DFT results

formula, system, theory, "d_min(N–Ir), adsorbate N to surface Ir [Å]", "r_max(C–C), adsorbate-internal bonds [Å]", C–N bond length in the adsorbate [Å]
(CH3)3CNH2(ads) on Ir(111) (1.9 CH3C5H4/nm² preadsorbed), A = 1.61 nm², rev-vdW-DF2, 2.19, 1.54, 1.51